First-principles data

PBEsol on r2SCAN geometries gives Ag on Si's site in WSi2 (I4/mmm) (rich limits set by the pure elements or spontaneous vacancies, ignoring other compounds) (remark: not checked against measurements; may not be converged with the cell's size) a solution energy (W-rich, Ag from bulk Ag) of 2.03 eV and a solution energy (Si-rich, Ag from bulk Ag) of 2.70 eV.
ωB97M-V//ωB97X-D3(BJ) gives gaseous MoO2I2 (name: diiododioxomolybdenum) a Mo 4d share of the extra electron's orbital in the relaxed anion of 58 %, a I 5p share of the extra electron's orbital in the relaxed anion of 20 %, a O 2p share of the extra electron's orbital in the relaxed anion of 16 %, a share of the extra electron's orbital in the relaxed anion that lies outside the free atoms' occupied shells of 5 % and a root-mean-square radius of the extra electron's orbital in the relaxed anion of 1.9 Å.